Calculated properties

B2 CoAl in Pm-3m, #221, uniaxial [110] strain of +2.25%, laterally clamped | PBE | density of states within about 0.2 eV of the Fermi energy 0.440 states/eV per atom | energy relative to the unstrained structure 6.389 meV atom⁻¹ | σ_uniaxial (tensile > 0) 7.561 GPa
Cu1 Ir1 in P-6m2, #187 | r2SCAN | density of states within about 0.2 eV of the Fermi energy 1.158 states/eV per atom | average Fermi velocity 3.092 10⁵ m/s | Voigt–Reuss–Hill shear modulus 90.88 GPa | Young's modulus E in the Hill approximation 244.0 GPa | elastic stiffness constant C11 451.3 GPa | elastic stiffness constant C12 222.0 GPa
TaMo2 in I4/mmm | LDA | density of states within about 0.2 eV of the Fermi energy 0.422 states/eV per atom | average Fermi velocity 8.249 10⁵ m/s
Cd1 Ti2 in I4/mmm, #139 | r2SCAN | density of states within about 0.2 eV of the Fermi energy 0.533 states/eV per atom | average Fermi velocity 3.018 10⁵ m/s | free-carrier plasma energy averaged over all directions 3.325 eV | ωp (basal plane) 3.466 eV | c-axis unscreened plasma energy 3.021 eV | (ρλ)_avg over directions 19.05 10⁻¹⁶ Ω m²